Calculated properties

According to r2SCAN+rVV10, Ca1 O6 Pb1 Te1 (P42nm) has a D_calc of 6.58 g/cm3 and a cohesive energy of 4.42 eV/atom.
According to r²SCAN, ordered Mg0.75Zn0.25Te (P-43m) has a D_calc of 4.15 g/cm3, an E_hull (compound itself excluded from the hull) of 15 meV/atom and a cohesive energy of 2.88 eV/atom.
As measured, MgS (Fm-3m) has a density of 2.68 g/cm³ (pycnometry) and a cohesive energy of 4.01 eV per atom (six-coordinate structure). According to r²SCAN, MgS (F-43m) has a D_calc of 2.06 g/cm3, an E_hull (compound itself excluded from the hull) of 31 meV/atom and a cohesive energy of 3.98 eV/atom.
According to r²SCAN, RaBa3O4 (Pm-3m) has a D_calc of 6.66 g/cm3, an E_hull (compound itself excluded from the hull) of 8 meV/atom and a cohesive energy of 5.06 eV/atom.
According to r²SCAN, BaPdSe (barium palladium selenide) (Cmcm) has a D_calc of 6.41 g/cm3, an E_hull (compound itself excluded from the hull) of 213 meV/atom and a cohesive energy of 4.27 eV/atom.
According to r²SCAN, KTi3N4 (potassium titanium nitride) (R-3m) has a D_calc of 4.45 g/cm3, a cohesive energy of 5.79 eV/atom and a DOS(E_F) of 0.30 per eV per atom.
At the GGA-PBEsol level, Al2 Ba1 Hf1 Os3 Pd1 Zr1 (Pmmn) shows a D_calc of 10.86 g/cm3, an E_hull (compound itself excluded from the hull) of 60 meV/atom and a DOS(E_F) of 0.33 per eV per atom.
According to HSEsol, Cu16Zn8InSn7HTe7Se24 (Cm) has a D_calc of 5.80 g/cm3 and an E_hull (compound itself excluded from the hull) of 47 meV/atom.
At the r²SCAN level, Mg7Al22O40 (magnesium aluminum oxide) (C2) shows a D_calc of 3.57 g/cm3, an E_hull (compound itself excluded from the hull) of 25 meV/atom and a cohesive energy of 6.21 eV/atom.
According to r²SCAN, C1 O2 Sc2 Ta1 (P63/mmc) has a D_calc of 7.50 g/cm3, a cohesive energy of 6.71 eV/atom and a DOS(E_F) of 0.414 per eV per atom.
According to r2SCAN+U, ordered Cs0.5Rb1.5MgVF6 (P63/mmc) has a D_calc of 4.05 g/cm3 and an E_hull (compound itself excluded from the hull) of 45 meV/atom.
According to r2SCAN+rVV10, CsSr7Ni12 intermetallic (P3m1) has a D_calc of 4.77 g/cm3, an E_hull (compound itself excluded from the hull) of 67 meV/atom, a cohesive energy of 3.62 eV/atom and a DOS(E_F) of 0.64 per eV per atom.